{"compound": "exchange reaction TiF4(g) + AlH(CH3)2(g) → TiHF3(g) + Al(CH3)2F(g)", "method": "PBE0-D3(BJ)//ωB97X-D3(BJ)", "remark": "not checked against measurements", "ΔHr(T = 298 K) [kJ mol⁻¹]": 5.0}